DFT results

When SrMgPd in Pnma is calculated with r²SCAN, the width of the photon-energy range with hyperbolic dispersion is 0.00 eV and the avg. Im ε_inter for λ from 800 to 2500 nm is 36.

When SrPt2Zn9 in I41/amd is calculated with r²SCAN, the width of the photon-energy range with hyperbolic dispersion is 0.00 eV and the avg. Im ε_inter for λ from 800 to 2500 nm is 56.

We ran r²SCAN on orthorhombic Mg₅Pd₂Sn₂ in Cmce and found that its width of the photon-energy range with hyperbolic dispersion is 0.00 eV and its avg. Im ε_inter for λ from 800 to 2500 nm is 55.

We ran r²SCAN on orthorhombic La₆PdZn₅ in Cmmm and found that its width of the photon-energy range with hyperbolic dispersion is 0.00 eV and its avg. Im ε_inter for λ from 800 to 2500 nm is 37.

We ran r²SCAN on tetragonal Ag₄Zn₄Ga in I4/mmm and found that its width of the photon-energy range with hyperbolic dispersion is 0.00 eV and its avg. Im ε_inter for λ from 800 to 2500 nm is 44.

When triclinic ordered Mg₂In₂.₅Ga₀.₅ in P1̄ is calculated with r²SCAN, the width of the photon-energy range with hyperbolic dispersion is 0.00 eV and the avg. Im ε_inter for λ from 800 to 2500 nm is 70.

When orthorhombic CaMg₂Ag in Cmcm is calculated with r²SCAN, the width of the photon-energy range with hyperbolic dispersion is 0.00 eV and the avg. Im ε_inter for λ from 800 to 2500 nm is 35.

When hexagonal In₆GaBi₄ in P6̄m2 is calculated with r²SCAN+rVV10, the width of the photon-energy range with hyperbolic dispersion is 0.00 eV and the avg. Im ε_inter for λ from 800 to 2500 nm is 105.

When hexagonal Mg₁₅Zr in P6̄m2 is calculated with r²SCAN, the width of the photon-energy range with hyperbolic dispersion is 0.00 eV and the avg. Im ε_inter for λ from 800 to 2500 nm is 76.

We ran r²SCAN on tetragonal Sc₅Pt₂Sb in I4/mcm and found that its width of the photon-energy range with hyperbolic dispersion is 0.00 eV and its avg. Im ε_inter for λ from 800 to 2500 nm is 37.

When YbIrGe3 in I4mm is calculated with r²SCAN, the width of the photon-energy range with hyperbolic dispersion is 0.00 eV and the avg. Im ε_inter for λ from 800 to 2500 nm is 42.

When tetragonal Er₂CoGa₈ in P4/mmm is calculated with r²SCAN, the width of the photon-energy range with hyperbolic dispersion is 0.00 eV and the avg. Im ε_inter for λ from 800 to 2500 nm is 38.

When rhombohedral YNi₂RuGa₄ in R3̄m is calculated with r²SCAN, the width of the photon-energy range with hyperbolic dispersion is 0.00 eV and the avg. Im ε_inter for λ from 800 to 2500 nm is 27.

We ran r²SCAN on Y3Pd4Ge4 in Immm and found that its width of the photon-energy range with hyperbolic dispersion is 0.00 eV and its avg. Im ε_inter for λ from 800 to 2500 nm is 31.

When Ca2NiRh3Sn4 in P-4m2 is calculated with r²SCAN, the width of the photon-energy range with hyperbolic dispersion is 0.00 eV and the avg. Im ε_inter for λ from 800 to 2500 nm is 38.

When tetragonal Ni₅InSe in P4/mmm is calculated with r²SCAN, the width of the photon-energy range with hyperbolic dispersion is 0.00 eV and the avg. Im ε_inter for λ from 800 to 2500 nm is 52.

We ran r²SCAN on orthorhombic Sr₃Pt₄In₄ in Immm and found that its width of the photon-energy range with hyperbolic dispersion is 0.00 eV and its avg. Im ε_inter for λ from 800 to 2500 nm is 34.

We ran r²SCAN on orthorhombic Mg₂Zr₃NiIr₂Al in Amm2 and found that its width of the photon-energy range with hyperbolic dispersion is 0.00 eV and its avg. Im ε_inter for λ from 800 to 2500 nm is 43.

When tetragonal Sr₄Ca₄Mg in I4/mmm is calculated with r²SCAN, the width of the photon-energy range with hyperbolic dispersion is 0.00 eV and the avg. Im ε_inter for λ from 800 to 2500 nm is 23.

When trigonal Ag₄InAl₂ in P3m1 is calculated with r²SCAN, the width of the photon-energy range with hyperbolic dispersion is 0.00 eV and the avg. Im ε_inter for λ from 800 to 2500 nm is 58.

We ran r²SCAN on orthorhombic PdPt₃Ga in Cmcm and found that its width of the photon-energy range with hyperbolic dispersion is 0.00 eV and its avg. Im ε_inter for λ from 800 to 2500 nm is 60.

We ran r²SCAN on tetragonal La₂Ag₃AuSn₄ in P4̄m2 and found that its width of the photon-energy range with hyperbolic dispersion is 0.00 eV and its avg. Im ε_inter for λ from 800 to 2500 nm is 27.

We ran r²SCAN on rhombohedral LaMg₃Rh₈ in R3m and found that its width of the photon-energy range with hyperbolic dispersion is 0.00 eV and its avg. Im ε_inter for λ from 800 to 2500 nm is 59.

We ran r²SCAN on tetragonal Rh₅ZnIn₄ in P4/mmm and found that its width of the photon-energy range with hyperbolic dispersion is 0.00 eV and its avg. Im ε_inter for λ from 800 to 2500 nm is 23.